Computed values

Calculations on FeNi5 (P-62m) with DFT (LDA) yield a total magnetic moment per atom of 0.94 Bohr magnetons per atom.
With r²SCAN+D3(BJ), we obtain for C6H5IN2 (P-1) (remark: doubtful) an average electron effective mass of 3.81 m₀.
With hybrid DFT (HSE06), we obtain for orthorhombic ordered Mg0.5Zn0.5LaIn (Cmme, no. 67) a calculated band gap of 0.00 eV.
With DFT (r2SCAN), we obtain for cubic Ca3GeO5 (P-43m, no. 215) (biaxially strained by -1% in the (001) plane) an average electron effective mass of 0.43 m₀.